Computed values

| formula | method | remark | work of separation per unit area [J m⁻²] |
|---|---|---|---|
| Fm-3m TiN(100) on R-3m RbLuS2(10-14) | r²SCAN+rVV10 | this method failed a lab check: work of separation | 0.720 |